DFT results

Formula	Case	Method	Remark	Result
fluorinated m-HfO2(-111) slab with 18.3 F atoms per nm² of surface	surface Hf atom (bonded to 3 O and 4 F, and to N of the adsorbate; 2.2 Å below the adsorbate-free surface's top heavy atom) beside intact adsorbed benzotriazole, coverage 0.76 per nm²	HSE06 ΔSCF on r2SCAN+rVV10 geometries	its lab check passed, but had no case like this; the surface is metastable, as it has a lower form; a bond of the surface opens; less sure for a transition metal in a compound	core-level Hf 4f7/2 binding-energy shift (relative to the substrate's own line) 0.74 eV
clean Cu2O(111)	Hf atom (in C13H17HfO; bonded to O and 10 C, and to O of the surface) of reacted Hf(MeCp)2Me(OMe) (split into C13H17HfO (on O) and CH3 (on Cu)), coverage 0.81 per nm²	r2SCAN ΔSCF on r2SCAN+rVV10 geometries	not checked against measurements; another termination may be more stable; the surface is metastable, as it has a lower form; includes a rearrangement of the slab; other products may be lower; less sure, as electrons probably drifted into a level that the hole pulls down; less sure for a transition metal in a compound	core-level Hf 4f7/2 binding-energy shift (relative to Hf bonded to O and 11 C in gaseous Hf(MeCp)2Me(OMe)) 0.67 eV; final-state (screening) part of the Hf 4f7/2 shift (relative to Hf bonded to O and 11 C in gaseous Hf(MeCp)2Me(OMe)) -1.32 eV
hydroxylated m-ZrO2(-111) slab with 4.5 bridge-bonded OH per nm² of surface	Hf atom (in C10H10ClHf; bonded to Cl and 10 C, and to O of the surface) of reacted HfCp2Cl2 (split into C10H10ClHf (on O) and Cl (on Zr)), coverage 0.75 per nm²	r2SCAN ΔSCF on r2SCAN+rVV10 geometries	not checked against measurements; other products may be lower; less sure for a transition metal in a compound	core-level Hf 4f7/2 binding-energy shift (relative to Hf bonded to 2 Cl and 10 C in gaseous HfCp2Cl2) -0.64 eV; initial-state part of the Hf 4f7/2 shift (relative to Hf bonded to 2 Cl and 10 C in gaseous HfCp2Cl2) 0.17 eV; final-state (screening) part of the Hf 4f7/2 shift (relative to Hf bonded to 2 Cl and 10 C in gaseous HfCp2Cl2) -0.81 eV
bare Mo(110) surface	Hf atom (bonded to 4 N) of intact adsorbed Hf(NEtMe)4, coverage 0.65 per nm²	RPBE ΔSCF on r2SCAN+rVV10 geometries	not checked against measurements; less sure for a transition metal in a compound	core-level Hf 4f7/2 binding-energy shift (relative to Hf bonded to 4 N in gaseous Hf(NEtMe)4, after adding the adsorbate-free surface's work function) -0.26 eV
TiN(111) with a complete O monolayer at the would-be N positions and 1/3 ML of H bound to O	Hf atom (in C11H24HfN3, which has no bond to the surface; bonded to 3 N and 5 C) of reacted HfCp(NMe2)3 (turned into C11H24HfN3 (with H from the slab, with no bond to the surface)), coverage 0.62 per nm²	PBEsol ΔSCF on r2SCAN+rVV10 geometries	not checked against measurements; an idealized termination; other products may be lower; a charge-transfer final state, so the main line may lie higher; less sure for a transition metal in a compound	core-level Hf 4f7/2 binding-energy shift (relative to Hf bonded to 3 N and 5 C in gaseous HfCp(NMe2)3, after adding the adsorbate-free surface's work function) -0.28 eV
hydroxylated (111)-oriented slab of bixbyite Y2O3 with 3.1 bridged OH groups per nm²	Hf atom (in Cl3Hf; bonded to 3 Cl, and to 3 O of the surface) of reacted HfCl4 (split into Cl3Hf (on O and Y) and Cl (on Y)), coverage 0.52 per nm²	HSE06 ΔSCF on r2SCAN+rVV10 geometries	not checked against measurements; other products may be lower; less sure for a transition metal in a compound	core-level Hf 4f7/2 binding-energy shift (relative to Hf bonded to 4 Cl in gaseous HfCl4) -4.05 eV
bare Ti(0001) surface	Hf atom (in Cl2Hf; bonded to 2 Cl, and to 5 Ti of the surface) of reacted HfCl4 (split into Cl2Hf (on Ti) and 2 × Cl (on Ti)), coverage 0.84 per nm²	PBEsol ΔSCF on r2SCAN+rVV10 geometries	not checked against measurements; other products may be lower; less sure for a transition metal in a compound	core-level Hf 4f7/2 binding-energy shift (relative to Hf bonded to 4 Cl in gaseous HfCl4, after adding the adsorbate-free surface's work function) -4.72 eV
α-cristobalite SiO2(101) with 2.4 OSiMe3 and 2.4 OH per nm²	Hf atom (in a molecule with no bond to the surface; bonded to 4 N) of intact adsorbed Hf(NEtMe)4, coverage 0.61 per nm²	PBEsol ΔSCF on r2SCAN+rVV10 geometries	not checked against measurements; one of several forms of this termination; less sure for a transition metal in a compound	core-level Hf 4f7/2 binding-energy shift (relative to Hf bonded to 4 N in gaseous Hf(NEtMe)4) -0.63 eV
hydroxylated alpha-phase Al2O3 (0001) with 15.3 × 10¹⁴ bridging OH groups per cm²	Hf atom (in a molecule with no bond to the surface; bonded to 4 O) of intact adsorbed Hf(OtBu)4, coverage 0.73 per nm²	HSE06 ΔSCF on r2SCAN+rVV10 geometries	not checked against measurements; less sure for a transition metal in a compound	core-level Hf 4f7/2 binding-energy shift (relative to Hf bonded to 4 O in gaseous Hf(OtBu)4) -0.51 eV